Simulation summary

Calculations on the monoclinic BaAs3(010) surface [#14] (15.7 Å film) with HSEsol yield a calculated bandgap of 0.0 eV.